Computed values

crystal & case & method & Ga–N(leaving group) distance [Å] \\
\hline
second intermediate for oxidative attack of aqueous Br2 on the Ga-N bond of the GaN model cluster GaCl2(H2O)-NH2 & 3 further explicit waters, etchant at 1 mol/L, multistep oxidation; at this point: with the bond whole and no new group other than water on the metal after the oxidant has split & B3LYP-D4/C-PCM & 2.130 \\